Calculated properties

AgCo3 (space group P63/mmc) was studied in PBEsol (remark: doubtful), where its density of states N(E) averaged over approximately E_F ± 0.4 eV equals 1.144 states/eV per atom and its electron spin polarization in an energy window around E_F equals -73.27 %. ordered Hf0.5Ti0.5Si (space group P21/m) was studied in PBE, where its density of states N(E) averaged over approximately E_F ± 0.4 eV equals 0.363 states/eV per atom.